{"formula": "an intermediate of the gas-phase ligand exchange Zr(CH3)2F2 + Al(CH3)3 → Zr(CH3)3F + Al(CH3)2F", "case": "singlet, with both the old and the new bonds", "xc": "ωB97M-V//ωB97X-D3(BJ)", "remark": "not checked against measurements", "enthalpy at 298 K with respect to the infinitely separated reactants [kJ/mol]": -80.0}
{"formula": "ZnO:Sn with compensating cation vacancies, layered hexagonal with the layers fixed flat, cation-site fractions 2.08% Sn and 2.08% vacant", "case": "σ = 0, single SQS configuration, Zn₄₆SnO₄₈", "xc": "DFT (r2SCAN)", "remark": "not checked against measurements", "energy above the wurtzite phase [meV per formula unit]": 86.8}
{"formula": "(2×1)-O on Mo(110), 0.5 ML, threefold hollow adsorption", "case": "band of the symmetric N-H stretch of NH2 bonded to Mo and N (one mode per cell) at the reacting site after the step N2H4 → NHNH2* + H* (N2H4 dissociates at a bond to H), cell area 1.1 nm²", "xc": "r²SCAN+rVV10", "remark": "such values missed their lab check in r2SCAN+rVV10; the product may have lower forms", "ω_harm [cm^-1]": 3341, "anharmonic wavenumber estimated from a Morse potential [cm^-1]": 3173, "ν̃_harm with H replaced by ²H [cm^-1]": 2411}
{"formula": "BPSG with an atomic ratio B:P:Si = 3:2:14 (modeled as Si₂₈B₆P₄O₇₅)", "case": "reaction B-O + HBr → B-Br + H-O of one molecule with one B-O bond, one 1.35 Å bond screened for low product energy, nearest neighbours 3 O for the attacked B and 1 B plus 1 Si for the leaving O, whose bond angle is 134°", "xc": "r²SCAN+rVV10", "remark": "not checked against measurements; the glass is a bond-switching model", "insertion energy of the intact molecule from the gas phase to a site beside the bond in the empty glass [eV]": 0.12}
{"formula": "gas-phase dissociation MgCp(OSiMe3)⁻ → Mg(OSiMe3) + Cp⁻", "xc": "ωB97M-V//ωB97X-D3(BJ)", "remark": "not checked against measurements", "dissociation energy at 0 K [eV]": 1.92}
{"formula": "an extra H atom in amorphous Ti42C17N41", "case": "in one cell, at the most stable site, with nearby atoms N 1.02, C 2.06, N 2.11 Å away, without zero-point energy", "xc": "DFT (r2SCAN)", "remark": "not checked against measurements; a learned potential made the glass", "absorption energy per atom at the most stable site relative to H₂ gas [eV]": -0.41}
{"formula": "IrSi (iridium monosilicide)", "sg": "Pnma", "case": "Br diffusing interstitially, at the highest saddle point of the 3D migration path, Br with 4 Si and 2 Ir neighbors and host Si off-site, while at the energy minimum Br displaces one Si and sits on its site", "xc": "DFT (r2SCAN)", "remark": "rough, from a coarse k-mesh", "relaxation volume [Å3]": 23.2}
{"formula": "HfC (hafnium monocarbide)", "sg": "Fm3̄m", "case": "interstitial Mo atom", "xc": "DFT (r2SCAN)", "Bader charge on Mo [e]": 0.94, "Mo site moment, m(Mo) [μ_B]": 0, "relaxation volume [Å3]": 27.8, "minimum Mo-C distance [Å]": 1.98, "minimum Mo-Hf distance [Å]": 2.47}
{"formula": "amorphous phase of In-Ga-Zn-O with 2:1:3 cation stoichiometry", "case": "Zn atom (bonded to 4 O; 3.68 Å from the defect) at an O vacancy holding one H (charge -1; as H on metal; the missing O was bonded to 2 In and 2 Zn; nearest metals In at 2.2 Å, In at 2.3 Å, Zn at 2.4 Å, Ga at 2.9 Å and Zn at 3.0 Å)", "xc": "HSE06 on r²SCAN geometries", "remark": "such values missed their lab check; a learned potential made the glass; it may ionize in a larger cell; metals trap two of the electrons, and in HSE06 such forms are almost never as stable as charge +1; the sign means little, as η is near 1", "zinc-67 quadrupolar coupling C_Q [MHz]": -12.2}
{"formula": "a-Ga-Zn-O (cation ratio Ga:Zn = 1:5)", "case": "O atom (bonded to 4 Zn; 2.94 Å from the defect) at interstitial H (charge -1; as a hydroxyl; nearest metals Zn at 2.3 Å, Zn at 2.3 Å, Ga at 2.4 Å, Zn at 2.4 Å and Zn at 2.6 Å)", "xc": "HSE06 on r²SCAN geometries", "remark": "such values missed their lab check; a learned potential made the glass; it may ionize in a larger cell; metals trap two of the electrons, and in HSE06 such forms are almost never as stable as charge +1", "¹⁷O quadrupole coupling C_Q (eQV_zz/h) [MHz]": 2.84}
{"formula": "InGaZnO₄ (IGZO)", "case": "O knock-on, layered Ga/Zn-ordered structure (b < a < c), 1 Ga + 3 In bonded neighbours, 182-atom box, T = 0 K, kick [-1 0.49 -0.37], 60° off the nearest bond direction, miss distance 0.8 Å to the Zn atom 3.7 Å ahead, single 20.6 eV run", "xc": "PBEsol on r²SCAN geometries", "remark": "not checked against measurements; may depend on the k-points and the cell's size", "stored energy of the relaxed damage [eV]": 4.80}
{"formula": "reaction Al(CH3CH(CH2)CH3)3I* + Cu* → Al(CH3CH(CH2)CH3)2I* + Cu(CH3CH(CH2)CH3)* on Al/Cu-terminated η2-CuAl(001) (axes b < c < a)", "xc": "r²SCAN+rVV10//rev-vdW-DF2", "remark": "this method puts whole depositions too far uphill", "ΔE of reaction with adsorbates at infinite separation [eV]": -1.18}
{"formula": "one NH₃ molecule on free-standing monolayer hexagonal BN with a 13-atom nanopore (the three rings meeting at one B) whose 9 rim atoms each bear a single H", "xc": "RPBE-D3(0) on r²SCAN+rVV10 geometries", "remark": "r2SCAN+rVV10 missed its lab check on the few such cases measured", "E(physisorbed system) − E(clean surface) − E(free adsorbate) [eV]": -0.320}
{"formula": "TiAl (titanium aluminide)", "sg": "P4/mmm", "case": "L1₀, uniaxial tension along [110], other stresses relaxed", "xc": "DFT (r2SCAN)", "transverse strain ε⊥ orthogonal to [001] and the load under an applied tensile strain of 1% [%]": -0.1, "transverse strain ε⊥ orthogonal to [001] and the load under an applied tensile strain of 2.5% [%]": -0.3, "transverse strain ε⊥ orthogonal to [001] and the load under an applied tensile strain of 5% [%]": -0.6}
{"formula": "gaseous InEt2Cl", "case": "name: chlorodiethylindium", "xc": "binary-encounter-Bethe (BEB) theory on G0W0 levels//ωB97X-D3(BJ)", "remark": "this method missed its lab check", "maximum total electron-impact ionization cross section [Å²]": 20.5}
{"formula": "HfSiO4", "sg": "I41/amd", "case": "Si on Hf's site next to interstitial H, charge +2, spin 1/2, about C1 symmetry, nucleus: Si with 4 O at 1.58 to 1.67 Å, 1.67 Å from the atom with the most spin", "xc": "hybrid DFT (HSE06)", "remark": "the isotropic part lacks core polarization", "isotropic ²⁹Si hyperfine parameter A_iso [MHz]": 27.1, "b(²⁹Si) (A∥ = a + 2b) [MHz]": -0.76}
{"formula": "RhCl(CO)₂* → Rh(CO)₂* + Cl* on Al/Rh-terminated RhAl(110) with 5.9 preadsorbed CH₃ per nm²", "case": "surface cell area 1.01 nm²", "xc": "r²SCAN+rVV10//rev-vdW-DF2", "remark": "the same calculation in rev-vdW-DF2 missed its lab check on clean surfaces' barriers; it may split as it lands; no saddle, as the path falls straight to the products; the top lies below the separated reactants or products", "proposed-path barrier height above the adsorbed initial state [eV]": -0.15}
{"formula": "ordered Mg₀.₅Zn₀.₅O", "sg": "Pmc2₁", "case": "substitutional Co on the Zn site, atomically ordered alloy", "xc": "DD-RSH-CAM", "remark": "less sure for a partly filled d or f shell; the host's gap may be too wide; this method missed its lab check", "(+/0) charge transition level above the VBM [eV]": 2.76, "(+/0) charge transition level below the CBM [eV]": 2.98}
{"formula": "a-Ga-Zn-O (cation ratio Ga:Zn = 2:1)", "case": "Ga atom (bonded to 4 O; 2.88 Å from the defect) at an O vacancy holding one H (charge +1; as H on metal; the missing O was bonded to 2 Ga and 1 Zn; nearest metals Ga at 1.7 Å, Zn at 3.0 Å, Ga at 3.0 Å, Ga at 3.2 Å and Ga at 3.5 Å)", "xc": "HSE06 on r²SCAN geometries", "remark": "such values missed their lab check; a learned potential made the glass; includes a lasting rearrangement of the glass", "C_Q(⁷¹Ga) [MHz]": 15.8}
{"formula": "antiparallel bilayer of CdI2-type ZnBr2 on SnS2 sliding from AbC AcB to AbC BaC stacking", "case": "anion positions in capital letters, lowest plane first, strained to remove the lattice mismatch", "xc": "r²SCAN+rVV10", "remark": "not checked against measurements", "cell parameter a [Å]": 3.681, "biaxial strain ε applied to the SnS₂ layer [%]": 0.70, "biaxial strain of the CdI2-type ZnBr2 layer [%]": -1.16, "change in the electrostatic potential rise from the vacuum below to the vacuum above [mV]": -7.8, "switchable 2D polarization (half the absolute change in out-of-plane dipole moment per unit area) [pC/m]": 0.035, "work of separation of the AbC AcB stacked bilayer [meV Å⁻²]": 13.92}
{"formula": "Pb (metallic lead)", "sg": "Fm3̄m", "case": "mode I cleavage on (110), split where the atomic layer spacing is 1.77 Å", "xc": "DFT (r2SCAN)", "traction at a rigid opening displacement of 1.4 Å [GPa]": 3.46, "traction at a rigid opening displacement of 1.9 Å [GPa]": 2.47, "traction at a rigid opening displacement of 2.6 Å [GPa]": 1.34, "traction at a rigid opening displacement of 3.6 Å [GPa]": 0.46}
{"formula": "bare anatase TiO2(101)", "case": "Cl atom (bonded to Ti) of intact adsorbed TiCl4, coverage 0.86 per nm²", "xc": "HSE06 ΔSCF on r²SCAN+rVV10 geometries", "remark": "its lab check passed, but had no case like this", "Cl 2p3/2 binding energy (referenced to the vacuum level of the adsorbate-free surface, calibrated to one measured line) [eV]": 203.46}
{"formula": "reaction Zr(CH3)2(Cp)* → Zr(CH3)2* + (Cp)* on Al-terminated D023-ZrAl3(110)", "xc": "harmonic transition-state theory on optB88-vdW//rev-vdW-DF2", "remark": "the same calculation in rev-vdW-DF2 missed its lab check on barriers; a much lower path may exist; DFT didn't follow the whole path", "log10(kf/s⁻¹) at 200 °C": -6.2, "log10(kf/s⁻¹) at 300 °C": -2.7, "log10(kf/s⁻¹) at 400 °C": -0.2, "log10(k_rev/s⁻¹) at 300 °C, per site at unit coverages": 2.2}
{"formula": "amorphous phase of In-Ga-Zn-O with 1:2:1 cation stoichiometry", "case": "O atom (bonded to 3 In and 1 Ga; to 2 In and 1 Ga without the defect; 3.45 Å from the defect) at an O vacancy (charge +2; the missing O was bonded to 2 In, 1 Ga and 1 Zn; nearest metals In at 2.3 Å, In at 2.5 Å, Ga at 2.5 Å, Zn at 2.5 Å and In at 3.3 Å)", "xc": "DFT (r2SCAN)", "remark": "not checked against measurements; a learned potential made the glass; without the cell's charged background, about 0.2 eV higher per unit of positive charge; with the core hole its sign may differ", "initial-state O 1s core-level shift (CLS) from the mean O binding energy in the defect-free film [eV]": 0.15, "ΔEB(O 1s, initial state) with respect to the same site in the defect-free cell [eV]": 0.41}